DFT results

At the PBEsol level, a neutral Fe vacancy (VFe) in tetragonal TaFe2Ni9 in P4/mmm, #123 (48-atom cell, from the pure elements) shows a formation energy E_f of 1.59 eV.
At the PBEsol level, trigonal ZnBi2O6(11-20) in P-31m, #162 (10.9 Å film) shows a surface energy σ of 0.85 J m⁻².
According to HSE06+D3, an ultrathin sheet of orthorhombic Tl2O2ClBr in Pmm2, #25 (3 layers) has a theoretical Eg of 1.40 eV.
At the PBEsol level, a (010) slab of Ti3Ir2NiIn2Al (about 13 Å thick (on the ordered crystal's own axes)) (remark: doubtful: the average over energy may be far from the value at the Fermi level itself, and can even change the other way) shows a DOS within ~0.2 eV of EF of 0.793 states/eV per atom.